Calculated properties

MnFe2HfSb(PO4)6 (P1, #1) by r2SCAN+U => bulk modulus K 97 GPa